{"compound": "ordered InSe₀.₅S₀.₅", "space_group": "Amm2, no. 38", "method": "r2SCAN+D3(BJ)", "volume [Å³ per atom]": 28.0}
{"compound": "HfZr₂CN₂", "space_group": "P3m1, no. 156", "system": "uniaxial strain ε = -1.2% along [0001]", "method": "PET-OMAD-S (machine-learned potential)", "volume [Å³ per atom]": 11.9}